First-principles data

[LDA] FeNi2Ge [P4/mmm], +2% biaxial strain in the (001) plane, other dimensions held (remark: not the ground state): net spin moment = 0.59 μB/atom
[LDA] BiPFe2O6 [R3m], ferromagnetic order: net spin moment = 0.60 μB/atom
[r2SCAN] Sr2RhO4 [I4/mmm]: net spin moment = 0.16 μB/atom
[LDA] Cr2OSI2 [Pmm2]: net spin moment = 1.00 μB/atom